Calculated properties

Task: estimate the PBEsol on HSE06 geometries result for substitutional platinum on the hafnium site (PtHf) in HfZrO<sub>4</sub> (Pc, no. 7) (polar orthorhombic phase, Hf and Zr in alternate (001) planes, charge +1, spin 1/2, about C1 symmetry, nucleus: Pt with 6 O at 1.92 to 2.06 Å, part of the defect, 1.92 Å from the atom with the most spin).
Answer: Voronoi atomic spin population ρ 0.328 electrons